At the PBE level, rhombohedral HfTi6C7 (space group R-3m, rhombohedral) (-3% (0001) biaxial strain) shows a strain normal to the (0001) plane of 1.720 %.